Within r2SCAN, the (001) surface of ZrGeSb (space group P4/nmm) is found to have a surface energy per unit area of 0.85 J m-2. A (021)-oriented surface of Sc₂Ti₂O₇ (scandium titanium oxide) (space group C2/m) was studied in r2SCAN, where its surface energy per unit area equals 1.12 J m-2. The (100) surface of AcS (space group Fm-3m) was studied in r2SCAN, where its surface energy per unit area equals 0.63 J m-2. Within r2SCAN+rVV10, a (0001)-oriented surface of ScInTe₂ (scandium indium telluride) (space group R-3m) is found to have a surface energy per unit area of 0.28 J m-2.